Calculated properties

Calculations on CoMnVS4 (Cm) (spins parallel) with HSE yield a calculated energy band gap of 0.00 eV.

Calculations on Ag₄NiIn₃ (P2/m) ((100) biaxial strain, ε∥ = +3%, ε⊥ = 0) with WC yield a calculated energy band gap of 0.00 eV.

Calculations on Fe2MnPd (Fm-3m) (at 10 GPa) with r²SCAN yield a calculated energy band gap of 0.00 eV.

With HSEsol, we obtain for Ga2TeS (P4/mmm) a calculated energy band gap of 0.00 eV.